Compound & Symmetry & Functional & Calculated E$_{gap}$ [eV] \\
\hline
orthorhombic CaLaCr$_2$O$_6$ & Pmn2$_1$ & r2SCAN+U & 0.3 \\